Simulation summary

Ga2CoFe (No. 123) by r2SCAN -> energy of formation -0.06 eV/atom
YLa3Ge2 (No. 71) by r2SCAN -> volume 29.6 Å³/atom
IrRhP6 (No. 12) by r2SCAN -> volume 16.2 Å³/atom
Li2AgLaI6 (R3) by r2SCAN+rVV10 -> mean Bader basin volume (Li) 4.3 Å³, mean Bader basin volume (Ag) 21.6 Å³, mean Bader basin volume (La) 22.8 Å³, mean Bader basin volume (I) 48.3 Å³
PdCsCl3 (No. 72) by r2SCAN+rVV10 -> mean electron mass 4.40 m_e
PuUK2N4 (No. 10) by r2SCAN shifted to the HSE06 gap -> refractive index at 589 nm (perpendicular to the ab plane) 2.30, refractive index at 589 nm (along b) 3.55, refractive index at 589 nm (along a) 3.81
CoAgF4 (No. 65) by r2SCAN+U -> field gradient Vzz (Ag) 5.18 ×10²¹ V/m², field gradient's asymmetry (Ag) 0.03, field gradient Vzz (Co) 11.9 ×10²¹ V/m², field gradient's asymmetry (Co) 0.09, quadrupole coupling size (Co) 121 MHz, highest NQR line (Co) 25.8 MHz
CrSnSe3 (R-3) by r2SCAN+rVV10 -> electron mass (in the ab plane) 0.50 m_e, electron mass (along c) 0.72 m_e